Calculations on TaSi4C5 in P3m1 with HLE17 yield a DOS within ~0.2 eV of EF of 0.281 states/eV per atom.